With DFT (PBEsol), we obtain for a neutral neon interstitial in InZr6Hf [P-6m2] (24-atom supercell) a density of states within about 0.4 eV of the Fermi energy of 0.967 states/eV per atom.
Calculations on a substitutional gadolinium impurity at the yttrium site in Pt9TaY2 [P4/mmm] (site fraction 1/4) with DFT (PBEsol) yield a density of states within about 0.4 eV of the Fermi energy of 0.368 states/eV per atom, a spin polarisation of the electronic states near the Fermi level of -0.33 %, a net spin magnetization integrated over the cell of 7.004 Bohr magnetons and a largest atomic spin magnetic moment of 6.909 Bohr magnetons.
With DFT (PBEsol), we obtain for Cd2Hf2Pt3 [Cm] (remark: doubtful: it relaxed to a cell whose proportions differ from the given one's by over 8%) a density of states within about 0.4 eV of the Fermi energy of 0.479 states/eV per atom.
With HSEsol, we obtain for a neutral selenium-on-silver antisite defect in AgSbSe3 [C2/m] (30-atom supercell) a density of states within about 0.4 eV of the Fermi energy of 0.349 states/eV per atom.
Calculations on PdTeSe [P21/m] with MS1 yield a density of states within about 0.4 eV of the Fermi energy of 0.429 states/eV per atom.
Calculations on a substitutional lutetium impurity at the chromium site (3-fold site) in Cr23C6 [Fm-3m] (site fraction 1/23) with MS0 yield a density of states within about 0.4 eV of the Fermi energy of 0.699 states/eV per atom.
Calculations on La2Ca4As3O2 [I4/mmm] with vdW-DF-C09 (remark: doubtful) yield a density of states within about 0.4 eV of the Fermi energy of 0.238 states/eV per atom.
With HSE06 hybrid DFT, we obtain for a substitutional zirconium impurity at the lanthanum site in Cu4Rh2La [I4/mmm] (site fraction 1/4) a density of states within about 0.4 eV of the Fermi energy of 0.532 states/eV per atom.